First-principles data

* NiPtAl2 (Fm-3m), (110) surface: RPBE carbon adsorption energy calculated with the RPBE functional 3.03 eV, oxygen adsorption energy calculated with the RPBE functional -0.69 eV, DFT-RPBE ΔΔE_ads(C − O) 3.72 eV
* Sc3Ni6Si2 (310) (Im-3m, no. 229), nonmagnetic calculation: r²SCAN specific surface energy 2.16 J/m^2
* KTa14Nb8Bi4 (P4/mmm, no. 123): r²SCAN G-modulus 29 GPa, Young's modulus 77 GPa
* Li4CdGe2Te3Se4 (C2, no. 5): derived from HSE06, and from the study of doping limits (r2SCAN+rVV10, against HSE06's band edges) separation of the n-type and p-type Fermi-level pinning energies 0.65 eV
* CoCrO3 (R3c): r²SCAN total magnetic moment per atom 0.60 μ_B/atom
* Cu6MgO8 (Fm-3m, no. 225): r²SCAN G-modulus 40 GPa, Young's modulus 109 GPa
* BaCaFeCu3As4 (Cmmm, no. 65): r²SCAN highest magnetic moment on any atom 2.95 μB, saturation magnetisation μ_0M_s 0.00 T, magnitude of the spin polarization at the Fermi level 0.00 %, energy by which FM order is favored over the best competing order -36 meV per magnetic atom
* AgHf2Te4 (P2/m, no. 10): r2SCAN+rVV10 total magnetic moment per atom 0.00 μ_B/atom
* ordered Mg0.25Cd0.25Zn0.5S (I-42m, no. 121): evGW0 from r2SCAN minimum vertical QP gap in eigenvalue-only self-consistent GW with fixed W (evGW0) 3.88 eV
* Sc2Ga4O9 (P6_3cm, no. 185): r²SCAN volumetric mass density 5.28 g/cm^3, E_coh 5.59 eV atom⁻¹
* Rb8CrMo7Sb8O48 (Cm): r²SCAN total magnetic moment per atom 0.00 μ_B/atom
* YCuOTe (103) (P4/nmm, no. 129): r²SCAN (remark: perhaps lowered by a distortion) specific surface energy 0.61 J/m^2
* LiPa2TaO8 (P-42m, no. 111): r²SCAN volumetric mass density 8.89 g/cm^3, E_coh 7.17 eV atom⁻¹
* TbCuAuAs2 (0001) (P3m1, no. 156): r²SCAN specific surface energy 0.45 J/m^2
* K3La(O2)3 (P2_13, no. 198): r²SCAN self-trapping energy of the hole polaron 1.18 eV, STH level depth 2.57 eV, depth of the self-trapped hole level on O 2.57 eV
* NbReO6 (P-42_1m, no. 113): HSE06 calculated direct gap E_g^dir 3.40 eV, bandgap calculated with spin–orbit coupling (SOC) 3.35 eV